Simulation summary

Calculations on BiYF6 [Fm-3m] with r2SCAN+D3(BJ)-ATM yield a cell volume per atom of 21.8 Å³/atom.
With DFT (PBEsol), we obtain for CuWHf [P4/nmm] a cell volume per atom of 15.9 Å³/atom.
With r2SCAN meta-GGA, we obtain for TiW6 [R-3m] a cell volume per atom of 15.8 Å³/atom.
With mBEEF, we obtain for Sn₂HfSc₃C₂ [P3m1] a cell volume per atom of 17.9 Å³/atom.
With PET-MAD-S 1.6 (machine-learned potential), we obtain for Rh₂LiGe [Immm] a cell volume per atom of 12.6 Å³/atom.
Calculations on CuIrHf [Cmcm] (-0.8% (010) biaxial strain) with AM05 yield a cell volume per atom of 15.6 Å³/atom.
Calculations on Zn₂InZr [I-4m2] with DFT (PBEsol) yield a cell volume per atom of 18.2 Å³/atom.
With PET-OMat-S (machine-learned potential), we obtain for SnGeSe₄ [C2] a cell volume per atom of 32.2 Å³/atom.
Calculations on Ca2Rh3Ni [R-3m] (-2% uniaxial strain along [1-100]) with PET-OMat-S (machine-learned potential) yield a cell volume per atom of 17.2 Å³/atom.
Calculations on BeTe [F-43m] (+1.5% biaxial strain in the (111) plane) with TM yield a cell volume per atom of 22.5 Å³/atom.
With DFT (PBEsol), we obtain for Be₂Cd₃SSe₄ [R3m] a cell volume per atom of 22.7 Å³/atom.
With rev-vdW-DF2, we obtain for IrPt [Pmmn] a cell volume per atom of 14.9 Å³/atom.